First-principles data

Task: estimate the SevenNet-l3i5 (machine-learned potential) result for orthorhombic Al₅Ru₆Si [#65].
Answer: formation enthalpy -0.72 eV/atom

Q: What does MACE-MPA-0 (machine-learned potential) give for Na2WBr6 [Fm-3m]?
A: The formation enthalpy is -1.02 eV/atom.

Q: What does LDA give for tetragonal Bi₂LaPb [#123]?
A: The formation enthalpy is -0.58 eV/atom.

Q: What does optB88-vdW give for Sr2MgSn3 [Cm] (remark: doubtful: it includes the strain energy of another functional's geometry)?
A: The formation enthalpy is -0.56 eV/atom.